formula	case	method	remark	result
reaction AlCpCl* → Al(Cp)* + Cl* on Al-terminated D023-ZrAl3(110)	-	harmonic transition-state theory on rev-vdW-DF2	this method missed its lab check on barriers	log10 of the forward rate constant in s⁻¹ (200 °C) 11.1; log10 of the forward rate constant in s⁻¹ (300 °C) 11.4; log10 of the forward rate constant in s⁻¹ (400 °C) 11.7; log10 of the backward rate constant in s⁻¹ (300 °C, per site at unit coverages) 11.1
CH3CH2OH* → CH2CH2OH* + H* on Rh(111) already carrying 3.0 × 10¹⁴ CH2CHCH2/cm²	1.01 nm² cell	harmonic transition-state theory on rev-vdW-DF2	this method missed its lab check on clean surfaces' barriers	log10 of the forward rate constant in s⁻¹ (200 °C) 3.3; log10 of the forward rate constant in s⁻¹ (300 °C) 4.7; log10 of the forward rate constant in s⁻¹ (400 °C) 5.7; log10 of the backward rate constant in s⁻¹ (300 °C, per site at unit coverages) 6.9
scission of surface-bound Al(CH3)2F into surface-bound Al(CH3)F and CH3 on the Al/Ru termination of RuAl(110)	-	harmonic transition-state theory on r2SCAN+rVV10//rev-vdW-DF2	the same calculation in rev-vdW-DF2 missed its lab check on barriers; the slab's lower magnetic state isn't used	log10 of the forward rate constant in s⁻¹ (200 °C) 12.3; log10 of the forward rate constant in s⁻¹ (300 °C) 12.3; log10 of the forward rate constant in s⁻¹ (400 °C) 12.3; log10 of the backward rate constant in s⁻¹ (300 °C, per site at unit coverages) 9.7; log10 of the reaction probability per collision from the gas (300 °C) 0.0
elementary step HCOOH* ⟶ CHOH* + O* on a Ru(0001) surface precovered with hexafluoroacetylacetonate at 1.3 nm⁻²	1.59 nm² cell, hfac: hexafluoroacetylacetonate	harmonic transition-state theory on optB88-vdW//rev-vdW-DF2	the same calculation in rev-vdW-DF2 missed its lab check on clean surfaces' barriers; an adsorbed state may be short-lived	log10 of the forward rate constant in s⁻¹ (200 °C) 2.3; log10 of the forward rate constant in s⁻¹ (300 °C) 4.0; log10 of the forward rate constant in s⁻¹ (400 °C) 5.2